Simulation summary

Calculations on a defect pair of an oxygen vacancy defect and hydrogen at an interstitial site in baddeleyite (zirconia) (charge -2, spin 1/2, on the O site with 4 Zr at a mean 2.21 Å, about C1 symmetry, nucleus: Zr with 6 O at 2.08 to 2.27 Å, 3.44 Å from the atom with the most spin) with PBEsol on HSE06 geometries (remark: not checked against measurements) yield a ⁹¹Zr quadrupole coupling constant CQ of -38.2 MHz.